zinc(II) oxide was studied in MACE-MPA-0 (machine-learned potential), where its energy of formation equals -1.6 eV per atom. When it is measured, the formation enthalpy is -348.11 kJ/mol (298 K).
SrPbS3 (R3m) was studied in GGA-PBE (remark: doubtful: it includes the strain energy of another functional's geometry), where its energy of formation equals -0.7 eV per atom.
Within SevenNet-0 (machine-learned potential), Ca2NbSnO6 (P4/mmm) is found to have an energy of formation of -2.4 eV per atom.
TaHf5CN5 (P3m1) was studied in PET-OMAD-S (machine-learned potential), where its energy of formation equals -1.7 eV per atom.